Within r2SCAN on HSE06 geometries, the scandium–vacancy complex (Sc(Ga)–Va(Ga)) in α-GaN (charge -1, spin 1, about Cs symmetry, nucleus: Ga with 4 N at 1.92 to 1.95 Å, 1.92 Å from the atom with the most spin, mean of 2 alike) is found to have an e²qQ/h for ⁶⁹Ga of 11.5 MHz and a net unpaired spin inside the atomic Voronoi polyhedron of -0.007 electrons.